First-principles data

Crystal  Case  Theory  Remark  Result
amorphous WO3 with 4.1 OH per nm² (a model of tungsten's native oxide)  reaction [C2H3O2]* + Ru(tmm)(CO)3 → [C2H3O2]Ru(tmm)(CO)2* + CO (Ru(tmm)(CO)3 = tricarbonyl(trimethylenemethane)ruthenium) at a full inhibitor layer of acetic acid (bound by AcOH + OH* → C2H3O2* + H2O; 3.4 per nm²), less one molecule per cell,, 1.46 nm² cell  rev-vdW-DF2//r²SCAN+rVV10  not checked against measurements; one patch of a glass that a learned potential made  reaction energy to the adsorbed products, relative to the separated reactants 0.83 eV; net reaction energy with reactants and products at infinite separation 1.08 eV
the reaction Si3H8* → SiH3SiH2* + SiH3* on Si-terminated TaSi2(10-12) precovered with 9.2 Cl per nm²  1.53 nm² cell  rev-vdW-DF2  not checked against measurements; the surface itself rearranges; it may split as it lands; the layer rearranges into a higher form than its reference, and a lower one may exist; may include a further rebuilding of the surface; the layer is metastable  reaction energy with each species adsorbed separately 1.38 eV
the reaction Al(CH3CH(CH2)CH3)Cl2* → AlCl2* + CH3CH(CH2)CH3* on Al/Ir-terminated IrAl(110)  -  rev-vdW-DF2  this method puts whole depositions too far uphill  reaction energy with each species adsorbed separately -0.21 eV
porous OSG (SiCOH) with CH3/Si = 2/3 (Si27C18O45H54 cell)  reaction Si-CH3 + HCl → Si-Cl + CH4 of one molecule with one Si-CH3 bond, at a typical Si–C linkage of 1.84 Å, target Si bonded to 3 O and 1 C, leaving C to 3 H and 1 Si, with Si–C–X angles of 111°, 111° and 112°  r²SCAN+rVV10  this method missed its lab check on reaction energies; the glass is a bond-switching model  E_products − E_reactants (free molecule and empty glass as reactants, byproduct removed to the gas phase) -1.11 eV